Computed values

a-GaZnO (Ga:Zn = 1:2), O atom (bonded to 2 Ga and 1 Zn; 2.95 Å from the defect) at an O vacancy with one H 4.0 Å away (charge -1; as H on metal; the missing O was bonded to 1 Ga and 2 Zn; the metals nearest to the vacant site are Zn at 1.4 Å, Zn at 1.7 Å, Ga at 2.1 Å, Ga at 3.1 Å and Zn at 3.2 Å)
functional: HSE06 on r2SCAN geometries
remark: such values missed their lab check; a learned potential made the glass; metals trap two of the electrons, and in HSE06 such forms are almost never as stable as charge +1; the sign means little, as η is near 1
electric quadrupole coupling constant C_Q of the O-17 nucleus: -4.59 MHz